- rhombohedral Ga3 Ge2 [R3̄m, rhombohedral]: DFT-PBEsol density of states within about 0.4 eV of the Fermi level 0.439 states/eV per atom
- rhombohedral Cs1 F6 Pb2 Tl1 [R3, rhombohedral], v_{Pb}⁰ (site 1 of 2), 30-atom cell, from the pure elements: DFT-PBE (remark: doubtful) formation energy 4.18 eV
- cubic Cd1 Sr1 [Pm3̄m, cubic], (110)-oriented surface, 8.4 Å film: DFT-PBEsol density of states within about 0.2 eV of the Fermi level 1.021 states/eV per atom
- hexagonal Ga3 La1 Pd2 [P6/mmm, hexagonal], Ga_{Pd}⁰, 36-atom cell, from the pure elements: MACE-MPA-0 (machine-learned potential) formation energy 1.23 eV
- cubic O1 S1 Sn1 [P2₁3, cubic], (001)-oriented surface, 8.6 Å film: DFT (LDA) surface energy 0.81 J/m2
- tetragonal Al1 Ga1 P2 [P4̄m2, tetragonal], Pᵢ⁰, 32-atom cell: DFT-PBE largest spin moment on one atom 0.112 μB
- monoclinic Be3 Mg1 O4 [Cm, monoclinic], v_{Be}⁰ (site 1 of 3), 32-atom cell, from the pure elements: DFT-PBE (remark: doubtful) formation energy 7.91 eV
- cubic Hg1 Sr1 [Pm3̄m, cubic]: DFT (r2SCAN) density of states within about 0.4 eV of the Fermi level 0.651 states/eV per atom
- orthorhombic Co2 Si2 Zr1 [Fmmm, orthorhombic], v_{Co}⁰, under -1% of biaxial strain in the (110) plane (on the ordered crystal's own axes), 25-atom cell: DFT-PBE density of states within about 0.4 eV of the Fermi level 0.583 states/eV per atom
- YAl3N4 [C2/m]: MACE-MPA-0 (machine-learned potential) formation energy -1.19 eV/atom
- Ti3SnO8 [C222]: DFT-PBE density 4.366 g/cm³, mean distance to the nearest neighbour 1.954 Å, lattice constant a 5.427 Å, lattice constant b 10.07 Å, lattice constant c 5.430 Å, mean distance from Sn to its 6 nearest neighbours 2.063 Å
- Ag1 Li1, (110) film, about 11 Å thick, with Zn for the outermost Li: PW91 calculated band gap 0.00 eV